Formula & Space group & Case & Functional & Remark & Result \\
\hline
Ge & - & magnesium in an interstitial position, charge +2, no free-carrier scattering, 1e20 defects/cm³ & r2SCAN + T-matrix and Boltzmann transport & this method missed its lab check on dopants that give free carriers & mean phonon-defect scattering rate (0.5 THz) 0.0038 ns⁻¹; mean phonon-defect scattering rate (1 THz) 0.081 ns⁻¹; mean phonon-defect scattering rate (1.5 THz) 0.60 ns⁻¹; mean phonon-defect scattering rate (2 THz) 10 ns⁻¹; mean phonon-defect scattering rate (3 THz) 29 ns⁻¹; mean phonon-defect scattering rate (4 THz) 53 ns⁻¹ \\
alpha-Al$_{2}$O$_{3}$ & - & tin dopant on an aluminum site, charge +1, no free-carrier scattering, 1e20 defects/cm³ & HSE06 (partly with r2SCAN force constants) + T-matrix and Boltzmann transport & the same calculation in r2SCAN missed its lab check on dopants that give free carriers; the defect's scattering is probably a little low & mean phonon-defect scattering rate (2 THz) 1.2 ns⁻¹; mean phonon-defect scattering rate (3 THz) 10 ns⁻¹; mean phonon-defect scattering rate (4 THz) 83 ns⁻¹; mean phonon-defect scattering rate (6 THz) 170 ns⁻¹; mean phonon-defect scattering rate (8 THz) 100 ns⁻¹; mean phonon-defect scattering rate (12 THz) 120 ns⁻¹ \\
zincblende SiC & - & indium dopant on a silicon site, charge -1, no free-carrier scattering, 1e20 defects/cm³ & PBEsol (partly with r2SCAN force constants) + T-matrix and Boltzmann transport & the same calculation in r2SCAN missed its lab check on dopants that give free carriers; the defect's scattering is probably a little low; from a small supercell, whose images affect the defect strongly & mean phonon-defect scattering rate (2 THz) 1.3 ns⁻¹; mean phonon-defect scattering rate (3 THz) 18 ns⁻¹; mean phonon-defect scattering rate (4 THz) 450 ns⁻¹; mean phonon-defect scattering rate (6 THz) 88 ns⁻¹; mean phonon-defect scattering rate (8 THz) 72 ns⁻¹; mean phonon-defect scattering rate (12 THz) 75 ns⁻¹ \\
InP & - & silver dopant on an indium site, charge -2, no free-carrier scattering, 1e20 defects/cm³ & r2SCAN + T-matrix and Boltzmann transport & this method missed its lab check on dopants that give free carriers; the defect's scattering is probably a little low; the change in the bonds probably reaches beyond the atoms calculated & mean phonon-defect scattering rate (0.5 THz) 0.029 ns⁻¹; mean phonon-defect scattering rate (1 THz) 0.83 ns⁻¹; mean phonon-defect scattering rate (1.5 THz) 24 ns⁻¹; mean phonon-defect scattering rate (2 THz) 46 ns⁻¹; mean phonon-defect scattering rate (3 THz) 38 ns⁻¹ \\
AlN & - & germanium dopant on an aluminum site, charge +1, no free-carrier scattering, 1e20 defects/cm³ & r2SCAN + T-matrix and Boltzmann transport & this method missed its lab check on dopants that give free carriers; the defect's scattering is probably a little low & mean phonon-defect scattering rate (2 THz) 0.39 ns⁻¹; mean phonon-defect scattering rate (3 THz) 2.5 ns⁻¹; mean phonon-defect scattering rate (4 THz) 11 ns⁻¹; mean phonon-defect scattering rate (6 THz) 130 ns⁻¹; mean phonon-defect scattering rate (8 THz) 65 ns⁻¹; mean phonon-defect scattering rate (12 THz) 50 ns⁻¹ \\
ZnO & - & lithium in an interstitial position, charge +1, no free-carrier scattering, 1e20 defects/cm³ & PBEsol (partly with r2SCAN force constants) + T-matrix and Boltzmann transport & the same calculation in r2SCAN missed its lab check on dopants that give free carriers; the defect's scattering is probably a little low & mean phonon-defect scattering rate (1.5 THz) 1.3 ns⁻¹; mean phonon-defect scattering rate (2 THz) 5.9 ns⁻¹; mean phonon-defect scattering rate (3 THz) 51 ns⁻¹; mean phonon-defect scattering rate (4 THz) 61 ns⁻¹ \\
monoclinic Ga$_{2}$O$_{3}$ & - & lanthanum dopant on a gallium site, octahedral Ga site, neutral, 1e20 defects/cm³ & PBEsol (partly with r2SCAN force constants) + T-matrix and Boltzmann transport & the same calculation in r2SCAN missed its lab check & mean phonon-defect scattering rate (1.5 THz) 77 ns⁻¹; mean phonon-defect scattering rate (2 THz) 46 ns⁻¹; mean phonon-defect scattering rate (3 THz) 110 ns⁻¹; mean phonon-defect scattering rate (4 THz) 79 ns⁻¹; mean phonon-defect scattering rate (6 THz) 84 ns⁻¹ \\
C & Fd-3m, no. 227 & substitutional potassium dopant, charge +1, 2 unpaired electrons, no free-carrier scattering, 1e20 defects/cm³ & PBEsol (partly with r2SCAN force constants) + T-matrix and Boltzmann transport & the same calculation in r2SCAN missed its lab check on dopants that give free carriers; leaves out scattering by the defect's spin or reorientation; from a small supercell, whose images affect the defect strongly; rough, as it relaxed to another structure than r2SCAN's; that move may be an artifact of one k-point; rough, as its distortion may be an artifact of one k-point & mean phonon-defect scattering rate (4 THz) 2.3 ns⁻¹; mean phonon-defect scattering rate (6 THz) 280 ns⁻¹; mean phonon-defect scattering rate (8 THz) 450 ns⁻¹; mean phonon-defect scattering rate (12 THz) 81 ns⁻¹; mean phonon-defect scattering rate (16 THz) 150 ns⁻¹; mean phonon-defect scattering rate (24 THz) 140 ns⁻¹ \\